First-principles data

* α-Bi2Te3, interstitial N: r2SCAN+rVV10 QTAIM charge of the N atom with the defect in the 0 charge state -1.36 e, QTAIM charge of the N atom with the defect in the -1 charge state -1.34 e